monoclinic LiCaGdSe3 in C2/m, monoclinic / r2SCAN / principal EFG component Vzz at the Li site -0.12 ×10²¹ V/m² / lithium electric field gradient (EFG) asymmetry parameter 0.50 / Li quadrupolar coupling constant CQ (absolute value) 0.116 MHz / maximum lithium nuclear quadrupole resonance (NQR) frequency 0.061 MHz / principal EFG component Vzz at the Ca site 1.15 ×10²¹ V/m² / calcium electric field gradient (EFG) asymmetry parameter 0.93
hexagonal CaZnGe in P63/mmc, hexagonal / r2SCAN / principal EFG component Vzz at the Ca site -0.02 ×10²¹ V/m² / principal EFG component Vzz at the Zn site 11.1 ×10²¹ V/m² / zinc electric field gradient (EFG) asymmetry parameter 0.00 / Zn quadrupolar coupling constant CQ (absolute value) 32.7 MHz / maximum zinc nuclear quadrupole resonance (NQR) frequency 9.82 MHz / principal EFG component Vzz at the Ge site -0.95 ×10²¹ V/m²
hexagonal Y3Mg3AgZn2 in P-62m, hexagonal / r2SCAN / principal EFG component Vzz at the Y site 3.88 ×10²¹ V/m² / yttrium electric field gradient (EFG) asymmetry parameter 0.74 / principal EFG component Vzz at the Mg site 0.13 ×10²¹ V/m² / magnesium electric field gradient (EFG) asymmetry parameter 0.24 / Mg quadrupolar coupling constant CQ (absolute value) 0.621 MHz / maximum magnesium nuclear quadrupole resonance (NQR) frequency 0.184 MHz
hexagonal Rb5PtAs2 in P63/mmc, hexagonal / r2SCAN+rVV10 / principal EFG component Vzz at the As site -6.37 ×10²¹ V/m² / arsenic electric field gradient (EFG) asymmetry parameter 0.00 / As quadrupolar coupling constant CQ (absolute value) 47.9 MHz / maximum arsenic nuclear quadrupole resonance (NQR) frequency 24.0 MHz
YIrBN in P4/nmm / r2SCAN / principal EFG component Vzz at the N site -1.11 ×10²¹ V/m² / nitrogen electric field gradient (EFG) asymmetry parameter 0.00 / N quadrupolar coupling constant CQ (absolute value) 0.547 MHz / maximum nitrogen nuclear quadrupole resonance (NQR) frequency 0.410 MHz
LiBaScSe3 in Cmcm / r2SCAN / principal EFG component Vzz at the Li site -0.024 ×10²¹ V/m² / lithium electric field gradient (EFG) asymmetry parameter 0.01 / Li quadrupolar coupling constant CQ (absolute value) 0.024 MHz / maximum lithium nuclear quadrupole resonance (NQR) frequency 0.012 MHz / principal EFG component Vzz at the Ba site 2.11 ×10²¹ V/m² / barium electric field gradient (EFG) asymmetry parameter 0.32
monoclinic CsGdP4O12 in P21/c, monoclinic / r2SCAN / principal EFG component Vzz at the Cs site -6.65 ×10²¹ V/m² / cesium electric field gradient (EFG) asymmetry parameter 0.27 / Cs quadrupolar coupling constant CQ (absolute value) 0.552 MHz / maximum cesium nuclear quadrupole resonance (NQR) frequency 0.117 MHz / principal EFG component Vzz at the Gd site 11.9 ×10²¹ V/m² / gadolinium electric field gradient (EFG) asymmetry parameter 0.76
Mg2Ni2In3 in C2/m / r2SCAN / principal EFG component Vzz at the Mg site -1.31 ×10²¹ V/m² / magnesium electric field gradient (EFG) asymmetry parameter 0.25 / Mg quadrupolar coupling constant CQ (absolute value) 6.31 MHz / maximum magnesium nuclear quadrupole resonance (NQR) frequency 1.87 MHz / principal EFG component Vzz at the Ni site -1.78 ×10²¹ V/m² / nickel electric field gradient (EFG) asymmetry parameter 0.08
rhombohedral LaTa2Co9 in R-3m, rhombohedral / r2SCAN / principal EFG component Vzz at the La site -4.91 ×10²¹ V/m² / lanthanum electric field gradient (EFG) asymmetry parameter 0.00 / La quadrupolar coupling constant CQ (absolute value) 24.5 MHz / maximum lanthanum nuclear quadrupole resonance (NQR) frequency 5.24 MHz / principal EFG component Vzz at the Ta site 13.1 ×10²¹ V/m² / tantalum electric field gradient (EFG) asymmetry parameter 0.00
orthorhombic K2WSe4 (potassium tetraselenotungstate) in Pnma, orthorhombic / r2SCAN+rVV10 / principal EFG component Vzz at the W site 3.94 ×10²¹ V/m² / tungsten electric field gradient (EFG) asymmetry parameter 0.27
orthorhombic Cr3C in Cmcm, orthorhombic / r2SCAN / principal EFG component Vzz at the C site -0.54 ×10²¹ V/m² / carbon electric field gradient (EFG) asymmetry parameter 0.03
orthorhombic Rb2CuI2Cl2 in Cmce, orthorhombic / r2SCAN+U+rVV10 / principal EFG component Vzz at the Rb site 1.31 ×10²¹ V/m² / rubidium electric field gradient (EFG) asymmetry parameter 0.01 / Rb quadrupolar coupling constant CQ (absolute value) 4.23 MHz / maximum rubidium nuclear quadrupole resonance (NQR) frequency 2.12 MHz / principal EFG component Vzz at the Cu site -7.95 ×10²¹ V/m² / copper electric field gradient (EFG) asymmetry parameter 0.26
Rb2Li2PaSe4 in C2/m / r2SCAN+rVV10 / principal EFG component Vzz at the Rb site -2.00 ×10²¹ V/m² / rubidium electric field gradient (EFG) asymmetry parameter 0.04 / Rb quadrupolar coupling constant CQ (absolute value) 6.46 MHz / maximum rubidium nuclear quadrupole resonance (NQR) frequency 3.23 MHz / principal EFG component Vzz at the Li site -0.042 ×10²¹ V/m² / lithium electric field gradient (EFG) asymmetry parameter 0.63
rhombohedral FrK2Ag3Bi2 in R-3m, rhombohedral / r2SCAN+rVV10 / principal EFG component Vzz at the Ag site -16.6 ×10²¹ V/m² / silver electric field gradient (EFG) asymmetry parameter 0.09 / principal EFG component Vzz at the Bi site 21.2 ×10²¹ V/m² / bismuth electric field gradient (EFG) asymmetry parameter 0.00 / Bi quadrupolar coupling constant CQ (absolute value) 216 MHz / maximum bismuth nuclear quadrupole resonance (NQR) frequency 36.0 MHz
monoclinic RbTlSnTe2 in C2/m, monoclinic / r2SCAN+rVV10 / principal EFG component Vzz at the Sn site -18.5 ×10²¹ V/m² / tin electric field gradient (EFG) asymmetry parameter 0.15
monoclinic (C6H8N4)Cl2 in C2/m, monoclinic / r2SCAN+rVV10 / principal EFG component Vzz at the N site -3.52 ×10²¹ V/m² / nitrogen electric field gradient (EFG) asymmetry parameter 0.99 / N quadrupolar coupling constant CQ (absolute value) 1.74 MHz / maximum nitrogen nuclear quadrupole resonance (NQR) frequency 1.73 MHz / principal EFG component Vzz at the Cl site -3.54 ×10²¹ V/m² / chlorine electric field gradient (EFG) asymmetry parameter 0.52
orthorhombic Cr2SiO4 (chromous orthosilicate) in Fddd, orthorhombic / r2SCAN+U / principal EFG component Vzz at the O site -5.42 ×10²¹ V/m² / oxygen electric field gradient (EFG) asymmetry parameter 0.54 / O quadrupolar coupling constant CQ (absolute value) 3.35 MHz / maximum oxygen nuclear quadrupole resonance (NQR) frequency 0.956 MHz
tetragonal HfZrTiAl in I-4m2, tetragonal / r2SCAN / principal EFG component Vzz at the Al site 0.91 ×10²¹ V/m² / aluminum electric field gradient (EFG) asymmetry parameter 0.00 / Al quadrupolar coupling constant CQ (absolute value) 3.21 MHz / maximum aluminum nuclear quadrupole resonance (NQR) frequency 0.962 MHz
tetragonal Sr2NiZn3Ge4 in P-4m2, tetragonal / r2SCAN / principal EFG component Vzz at the Sr site -1.46 ×10²¹ V/m² / strontium electric field gradient (EFG) asymmetry parameter 0.60 / Sr quadrupolar coupling constant CQ (absolute value) 10.7 MHz / maximum strontium nuclear quadrupole resonance (NQR) frequency 1.74 MHz / principal EFG component Vzz at the Ni site 0.13 ×10²¹ V/m² / nickel electric field gradient (EFG) asymmetry parameter 0.00
rhombohedral Cs2TiW3O12 in R-3m, rhombohedral / r2SCAN / principal EFG component Vzz at the Cs site 0.77 ×10²¹ V/m² / cesium electric field gradient (EFG) asymmetry parameter 0.00 / Cs quadrupolar coupling constant CQ (absolute value) 0.064 MHz / maximum cesium nuclear quadrupole resonance (NQR) frequency 0.014 MHz / principal EFG component Vzz at the Ti site -1.47 ×10²¹ V/m² / titanium electric field gradient (EFG) asymmetry parameter 0.00
hexagonal Rh6In3Sn2B2 in P-62m, hexagonal / r2SCAN / principal EFG component Vzz at the Sn site 10.1 ×10²¹ V/m² / tin electric field gradient (EFG) asymmetry parameter 0.00
monoclinic CoCl2·2H2O in C2/m, monoclinic / r2SCAN+U+rVV10 / principal EFG component Vzz at the Cl site -4.64 ×10²¹ V/m² / chlorine electric field gradient (EFG) asymmetry parameter 0.52 / Cl quadrupolar coupling constant CQ (absolute value) 9.16 MHz / maximum chlorine nuclear quadrupole resonance (NQR) frequency 4.78 MHz
Ni2InS3 in P-3m1 / r2SCAN / principal EFG component Vzz at the In site -11.0 ×10²¹ V/m² / indium electric field gradient (EFG) asymmetry parameter 0.05 / In quadrupolar coupling constant CQ (absolute value) 205 MHz / maximum indium nuclear quadrupole resonance (NQR) frequency 34.1 MHz / principal EFG component Vzz at the S site -4.24 ×10²¹ V/m² / sulfur electric field gradient (EFG) asymmetry parameter 0.93
CaCu9Ge4 in I4/mcm / r2SCAN / principal EFG component Vzz at the Ca site -0.43 ×10²¹ V/m² / calcium electric field gradient (EFG) asymmetry parameter 0.00 / Ca quadrupolar coupling constant CQ (absolute value) 0.421 MHz / maximum calcium nuclear quadrupole resonance (NQR) frequency 0.090 MHz / principal EFG component Vzz at the Ge site -6.18 ×10²¹ V/m² / germanium electric field gradient (EFG) asymmetry parameter 0.89